First-principles data

r2SCAN+rVV10 predicts that the reaction [C9H21NO3Si]H* + HfCl4 → [C9H21NO3Si]HfCl3* + HCl at a full inhibitor layer of (3-aminopropyl)triethoxysilane (bound by APTES → SiC9H22NO3* + H*; 1.7 per nm²), less one molecule per cell, on non-crystalline Si3N4 with 4.3 surface NH2 and 4.3 surface NH per square nanometer (surface cell area 1.16 nm²) (remark: not checked against measurements; its edge-sharing tetrahedra may be unusually reactive; one patch of a glass that a learned potential made; the slab has a lower form) has a reaction energy from the separated reactants to the separated products of -0.19 eV.
rev-vdW-DF2//r2SCAN+rVV10 gives the reaction Ta(NMe2)5 → C10H29N5Ta* + H* (by C-H scission; Ta(NMe2)5 = pentakis(dimethylamido)tantalum) on disordered RuO2 layer on Ru(0001), with 3.8 OH per nm² (a model of ruthenium's native oxide) (1.57 nm² cell) (remark: not checked against measurements; its electronic state is in doubt; one patch of a glass that a learned potential made; other bonds change too) a reaction energy from the separated reactants to the adsorbed products of -1.06 eV.
r2SCAN+rVV10 gives the reaction MoCl5 → MoCl4* + Cl* at a full inhibitor layer of phenol (bound by phenol → C6H5O* + ½ H2; 2.7 per nm²) on bare W(110) (1.48 nm² cell) (remark: not checked against measurements; other bonds change too; the inhibitors move aside, over an unknown barrier) a reaction energy from the separated reactants to the adsorbed products of -2.16 eV.
optB88-vdW//r2SCAN+rVV10 gives the reaction Hf(NMe2)4 → HfC8H24N4(H)* (in which the surface's O-H bond parts, with what it took from the surface in brackets; Hf(NMe2)4 = tetrakis(dimethylamido)hafnium) at a full inhibitor layer of butanoic acid (bound by nPrCOOH + OH* → C4H7O2* + H2O; 5.0 per nm²), less one molecule per cell, on amorphous HfO2 surface with an OH density of 6.7 nm⁻² (surface cell area 1.19 nm²) (remark: not checked against measurements; a product has no bond to the surface, and might desorb; one patch of a glass that a learned potential made) a reaction energy from the separated reactants to the adsorbed products of -0.44 eV.